PBEsol (partly with r2SCAN force constants) + T-matrix and Boltzmann transport run on rhombohedral ZnInGaO₄ (indium gallium zinc oxide) [No. 160], N_{O}, ordered structure, O site coordinated by 3 Ga and 1 Zn, neutral charge state, 1 unpaired electron, defect concentration 1×10²⁰ cm⁻³ (remark: the same calculation in r2SCAN missed its lab check; leaves out scattering by the defect's spin or reorientation; the real, disordered material conducts heat much less well) finished: mean defect-induced phonon scattering rate at 0.5 THz = 0.0025 ns⁻¹, mean defect-induced phonon scattering rate at 1 THz = 0.051 ns⁻¹, mean defect-induced phonon scattering rate at 1.5 THz = 0.35 ns⁻¹, mean defect-induced phonon scattering rate at 2 THz = 2.8 ns⁻¹, mean defect-induced phonon scattering rate at 3 THz = 12 ns⁻¹, mean defect-induced phonon scattering rate at 4 THz = 8.4 ns⁻¹
BEEF-vdW on rev-vdW-DF2 geometries run on bare Mo(110) substrate, ordered monolayer of the thiol C8H18S (R-SH → RS* + ½ H2, R = octyl) (remark: not checked against measurements; a small difference, which magnifies errors) finished: reaction energy ΔE_r per molecule inserted into the monolayer (from 3.58 to 4.09 molecules/nm², negative if downhill) = -2.2 eV, reaction energy ΔE_r per molecule inserted into the monolayer (from 4.09 to 4.77 molecules/nm², negative if downhill) = -2.3 eV
RPBE on r2SCAN geometries run on trigonal Ta₂C (tantalum hemicarbide) [No. 164], Co_{Ta}, element-rich limits at μ_i = μ_i(pure element) or where a vacancy formation energy reaches zero, other compounds neglected (remark: not checked against measurements) finished: defect formation energy of dissolved Co, Ta-rich chemical potentials, bulk Co reference = 2.51 eV, defect formation energy of dissolved Co, C-rich chemical potentials, bulk Co reference = 1.52 eV
HSE06 band edges on the r2SCAN+rVV10 line-up run on short-circuited Cr(110)/wurtzite AlN(0001)/Cr(110) capacitor, 8-cation-layer monodomain film, abrupt interfaces, body-centered cubic chromium strained to match (remark: this method missed its lab check) finished: φ_Bn at the interface where P points from the electrode into the film = 2.24 eV, n-type Schottky barrier with polarisation pointing towards the interface = 3.07 eV, depth of the valence-band maximum below the electrode Fermi level (P away from the interface) = 3.45 eV, Schottky barrier for holes Φ_Bp (P toward the contact) = 2.63 eV
B3LYP-D4/C-PCM run on aqueous cleavage of the Si-O bond of Si(CH3)-O at a corner of the cage Si4O6, whose other corners bear H (a cluster model of a low-k organosilicate) by acid hydrolysis with H3O⁺, reactants plus 3 explicit H2O, etchant conc. 1 M, direct non-adduct route (remark: this method missed its lab check; probably too high, as the hydronium must stay beside the bond) finished: free energy rise between the two structures that determine the ωB97M-V barrier (25 °C) = 76.3 kJ mol⁻¹
ωB97X-D3(BJ) run on the gas-phase abstraction HfCl4 + SiH3 → HfCl3 + SiH3Cl finished: q_Hirshfeld(Hf) in product 1 = 0.57 e, r(Si–Cl) for the bond formed in the second product = 2.05 Å, Mayer bond order between the newly bonded Si and Cl atoms in the second product = 1.13, Si Hirshfeld charge (product 2) = 0.34 e
r2SCAN+rVV10 run on freestanding Al₂O₃ thin film with (010) surfaces and 7 cation layers derived from the bulk θ structure (C2/m), indices in the a, b, c = 11.8, 2.9, 5.6 Å setting, adsorbate-free (remark: not checked against measurements; it may have no barrier to the lower form; only metastable) finished: eff. coordination no., cation layer 1 from the surface, avg. of both faces = 3.5, eff. coordination no., cation layer 2 from the surface, avg. of both faces = 4.2, eff. coordination no., cation layer 3 from the surface, avg. of both faces = 4.9, eff. coordination no., cation layer 4 from the surface, avg. of both faces = 4.9
r2SCAN + Boltzmann transport with a constant relaxation time run on rhombohedral LiSnS₂ [No. 166], geometry optimized at the r²SCAN level (remark: this method missed its lab check on Hall coefficients for a constant mean free path; the lattice has imaginary phonons at 295 K in one or more functionals; the mean Hall coefficient's sign depends on the scattering that is assumed) finished: ordinary low-field Hall coefficient R_H for B ∥ a at 295 K (negative for electrons) = 0.972 ×10⁻¹⁰ m³/C, low-field ordinary Hall coefficient R_H at 295 K for B ∥ c = -3.61 ×10⁻¹⁰ m³/C, ordinary R_H at 295 K (low-field limit, directional average, negative if electron-like) = -0.555 ×10⁻¹⁰ m³/C